First-principles data

Q: What does B3LYP-D4/C-PCM with 12 explicit outer waters give for [In(H₂PO₄)(H₂O)₅]²⁺ in aqueous solution (octahedral, singlet, ligand bound by 1 phosphoryl O, protonated at phosphoryl O ×2; ligand, in any protonation state: phosphate)?
A: The mean bond length from In to the ligand's phosphoryl O is 2.122 Å, the mean bond length from In to water is 2.214 Å, the number of hydrogen bonds donated to the outer waters is 10 and the number of hydrogen bonds accepted from the outer waters is 4.

Task: estimate the r2SCAN result for an In atom (with a share of the trapped electrons; neighbours O at 2.16, 2.20, 2.25 and 2.27 Å; nearest metal In at 2.78 Å; 1.99 Å from the defect) at an O vacancy holding one H (charge -1; as H on metal; the missing O was bonded to 3 In; nearest metals In at 1.8 Å, In at 2.0 Å, In at 2.5 Å, Zn at 2.6 Å and In at 3.6 Å) in amorphous In-Ga-Zn oxide (In:Ga:Zn = 3:1:1) (remark: such values missed their lab check, which had only other elements; a learned potential made the glass; metals trap two of the electrons, and in HSE06 such forms are almost never as stable as charge +1).
Answer: quadrupole coupling C_Q of ¹¹⁵In -170 MHz and field-gradient asymmetry η 0.77

Q: What does HISS give for a Si dangling bond back-bonded to three O atoms near the interface of SiO₂ on Si₀.₇₅Ge₀.₂₅(001) strained to Si (3.6 Å into the amorphous SiO2 from interface 2, total charge 0, reaction: Si-Cl + H2O → Si-OH + HCl) (remark: one path at one site in one model; not checked against measurements)?
A: The reverse barrier is 1.45 eV.

Q: What does HSE06 give for a H interstitial in molybdenite (MoS₂) (P6₃/mmc) (remark: a charge may not be stable; not checked against measurements)?
A: The transition level above valence band (+1/0) is 0.96 eV, the transition level below conduction band (+1/0) is 0.49 eV, the transition level above valence band (0/-1) is 1.18 eV and the transition level below conduction band (0/-1) is 0.26 eV.

Q: What does transition-state theory on r2SCAN+rVV10 give for tetrakis(dimethylamido)molybdenum adsorbed on a full inhibitor layer of acetylacetone (enol) (bound by Hacac → C5H7O2* + ½ H2; 2.7 per nm²), less one molecule per cell, on clean W(110) (1.48 nm² cell) (remark: not checked against measurements; it binds more strongly between the inhibitors; rates may be too high at low temperature; with estimated vibrations)?
A: The Arrhenius activation energy of molecular desorption (250 °C) is 1.02 eV, the log10 of the prefactor of molecular desorption in s⁻¹ (250 °C) is 18.6, the log10 of the rate constant of molecular desorption in s⁻¹ (150 °C) is 6.4, the log10 of the rate constant of molecular desorption in s⁻¹ (250 °C) is 8.8 and the log10 of the rate constant of molecular desorption in s⁻¹ (350 °C) is 10.3.

Task: estimate the PBEsol result for the (505̄1) twin boundary in WC-type MoP (remark: not checked against measurements; a lower structure may exist; may depend on the cell's size).
Answer: grain boundary energy 1.438 J/m²

Task: estimate the ωB97M-V/C-PCM//B3LYP-D4 result for Si–O bond hydrolysis of the low-k SiCOH model cluster Si(CH₃)₂(OH)-OSiH₃ in liquid water (3 further explicit waters, in pure water, an alternative to the lowest path found, associative path) (remark: this method missed its lab check).
Answer: Gibbs energy barrier at 25 °C (largest rise from the reactants or any minimum reached first) 140.8 kJ/mol

Q: What does HSE06 give for Cl_O in amorphous In-Zn oxide (In:Zn = 1:2) (at an O site originally bonded to Zn at 1.87 Å, Zn at 1.89 Å, In at 2.13 Å) (remark: a learned potential made the glass; not checked against measurements; one site in one model; in a larger cell the conduction band may take its electrons; includes a lasting rearrangement of the glass)?
A: The transition level below conduction band (+1/-1) is -1.01 eV.

Q: What does rev-vdW-DF2 give for Ni(111) with adsorbed CNC(CH₃)NC?
A: The net Bader charge on the adsorbate is -0.71 e, the work function change on adsorption (one adsorbate per 0.85 nm²) is -0.62 eV and the highest harmonic wavenumber of the adsorbate is 3065 cm-1.

Task: estimate the r2SCAN result for an In atom (bonded to 5 O at 2.06 to 2.13 Å) in amorphous InGaZnO_x (In/Ga/Zn molar ratio 10/1/1) (defect-free, quenched sample 1) (remark: such values missed their lab check, which had only other elements; a learned potential made the glass).
Answer: quadrupole coupling C_Q of ¹¹⁵In 253 MHz and field-gradient asymmetry η 0.28

Q: What does r2SCAN+rVV10//rev-vdW-DF2 give for the reaction CH3CH(CH3)NCHC* → CH3C(CH3)NCHC* + H* on Si-terminated CoSi2(111) (remark: not checked against measurements)?
A: The reaction energy (each species adsorbed separately) is 0.36 eV.

Task: estimate the LDA result for La-substituted rutile TiO₂ (8-f.u. supercell, 2 La_Ti, 1 oxygen vacancy) (lowest arrangement found, (001) film at +2% biaxial strain, space group P1, the ideal rutile cell's axes a ≤ b, single domain at 0 K and fixed strain) (remark: the same calculation in r2SCAN+rVV10 missed its lab check; the rutile cell is partly reconstructed; undoped rutile TiO2 comes out much too soft).
Answer: permittivity between fields of ±1 MV/cm (normal to the film) 30.5, polarization induced by 1 MV/cm (normal to the film, in the stiffer sense) 2.58 μC/cm² and energy density stored at 1 MV/cm (normal to the film, in the stiffer sense) 1.28 J/cm³

Q: What does harmonic transition-state theory on r2SCAN+rVV10//rev-vdW-DF2 give for the reaction Ti(N(CH3)2)2(C2H5)Cl* → Ti(N(CH3)2)2Cl* + C2H5* on Al-terminated γ-TiAl(110) (remark: the same calculation in rev-vdW-DF2 missed its lab check on barriers; the energy of spin polarization is rev-vdW-DF2's; the slab's lower magnetic state isn't used)?
A: The log10 of the forward rate constant in s⁻¹ (200 °C) is 6.4, the log10 of the forward rate constant in s⁻¹ (300 °C) is 7.7, the log10 of the forward rate constant in s⁻¹ (400 °C) is 8.7 and the log10 of the backward rate constant in s⁻¹ (300 °C, per site at unit coverages) is 5.1.

Task: estimate the r2SCAN molecular dynamics result for the recoil ejection of Cl from the surface of initially bare monoclinic HfO2(-111), then modified (O replaced by 2 Cl: 0.8 per nm²) (kick along the outward normal to the Cl atom, which has 2 Cl-Hf bonds to the surface and lies 0.20 Å below the highest atom, 1.31 nm² cell at 0 K, one trajectory after a recoil of 6.731 eV) (remark: the fragment may still share charge with the slab where its flight was stopped).
Answer: gain in potential energy (at 80.31 fs) 4.57 eV

Task: estimate the r2SCAN+rVV10//rev-vdW-DF2 result for the reaction 2 Ru(CO)5(g) + 3 SiH4(g) → Ru2Si3(s) + 10 CO(g) + 6 H2(g) (remark: this method missed its lab check, putting depositions too far uphill).
Answer: electronic reaction energy 3.58 eV, reaction free energy with each gas at 1 bar (200 °C) -3.79 eV, reaction free energy with each gas at 1 bar (300 °C) -5.18 eV and reaction free energy with each gas at 1 bar (400 °C) -6.57 eV

Task: estimate the r2SCAN+rVV10//rev-vdW-DF2 result for the Langmuir–Hinshelwood step ZnCl(a) + H(a) → Zn(a) + HCl(a) on the (0001) face of Ru (remark: this method puts whole depositions too far uphill).
Answer: reaction energy (each species adsorbed separately) 1.58 eV

Q: What does RPBE//rev-vdW-DF2 give for CH₃CCH adsorbed on the Al/Sc-terminated Al₃Sc(111) surface (remark: the same calculation in rev-vdW-DF2 missed its lab check on binding energies)?
A: The harmonic free energy of adsorption at 10 Pa (200 °C) is -0.15 eV, the harmonic free energy of adsorption at 10 Pa (300 °C) is 0.11 eV and the harmonic free energy of adsorption at 10 Pa (400 °C) is 0.37 eV.

Task: estimate the PW6B95-D3(BJ)//ωB97X-D3(BJ) result for the reactant complex of the gas-phase ligand exchange MoO2Br2 + Al(CH3)2Cl → MoO2BrCl + Al(CH3)2Br (singlet) (remark: not checked against measurements).
Answer: enthalpy at 298 K relative to the separated reactants -80.6 kJ/mol

Task: estimate the HSE06 result for interstitial Fe in β-Si3N4 (P63/m) (charge -2, spin 1, about Cs symmetry, nucleus: N with 3 Si at 1.75 to 1.79 Å, 2.45 Å from the atom with the most spin).
Answer: net p spin on the atom (in its PAW sphere) 0.003 electrons

Q: What does HISS give for Co on Hf's site in HfZrO4 (Pc) (net spin 5 μB at charge 0 and 4 μB at charge -1) (remark: the same atoms are lower as another defect)?
A: The mass-weighted displacement ΔQ between the charge states (0/-1) is 3.19 amu^½ Å and the largest displacement of an atom between the charge states (0/-1) is 0.25 Å.

Task: estimate the r2SCAN-D4//ωB97X-D3(BJ) result for gaseous GeCl3(OiPr) (name: trichloro(isopropoxy)germane) (remark: not checked against measurements; the ion is at best metastable).
Answer: adiabatic ionization energy 9.56 eV

Task: estimate the r2SCAN+rVV10 result for one Cd atom on free-standing monolayer 1H-WS2 with two S vacancies, one in each face and as close as they can be (where it lands) (remark: this method missed its lab check).
Answer: distance from the sheet's mid-plane 3.84 Å

Task: estimate the r2SCAN+rVV10 result for the reaction Hf(NMe2)4 → C8H23HfN4* + H* (by C-H scission; Hf(NMe2)4 = tetrakis(dimethylamido)hafnium) at a full inhibitor layer of butylphosphonic acid (bound by BuPO3H2 → PC4H10O3* + ½ H2; 5.4 per nm²), less one molecule per cell, on bare Cu(111) (1.48 nm² cell) (remark: not checked against measurements; a surface atom is drawn up, over an unknown barrier; from a constrained structure, not a true saddle; the inhibitors move aside, over an unknown barrier; the reference layer relaxed to a lower form).
Answer: transition-state energy (relative to the separated reactants) 2.71 eV and activation barrier (from the adsorbed state) 3.26 eV

Q: What does one-shot HSE06 on r2SCAN+rVV10 orbitals and geometries give for a free-standing (10-10) film of 2 cation layers cut from hexagonal (P-3m1) La2O3 (indexed on a 3.9 × 3.9 × 6.1 Å cell, bare) (remark: not checked against measurements; it may have no barrier to the lower form; only metastable; the k-mesh can miss a band edge)?
A: The ionisation energy (mean of both faces) is 6.05 eV, the electron affinity (mean of both faces) is 1.86 eV and the calculated band gap (counting any surface states) is 4.19 eV.